With PBEsol, we obtain for RbCaCl3 (100) [I4/mcm] (d_slab = 11.0 Å) a computed smallest direct gap of 4.897 eV.